At the r²SCAN level, neutral V_Rb in rhombohedral RbScTe2 (space group No. 160) (cell size N_atoms = 28) shows a mean outward shift of the defect site's first shell of neighbours of -0.005 Å and a largest shift of a host atom of 0.130 Å. According to GGA-PBEsol, a (001) film of ScTi3 (about 9 Å thick ({0001} on the underlying hexagonal axes), with Sn for the outermost Sc) has a mean distance to the nearest neighbour of 2.764 Å, a height between the outermost atoms of 7.537 Å and a distance from a replaced site to the nearest atom of the rest of the film of 2.984 Å. According to r2SCAN+D3(BJ), orthorhombic Rb2PdO2 (space group No. 36) has a calculated band gap of 1.56 eV. According to HSE06, the (11-20) surface plane of rhombohedral ordered In0.25Ga0.75As0.25Sb0.75 (space group No. 160) (10.8 Å thick film) has a calculated band gap of 1.06 eV.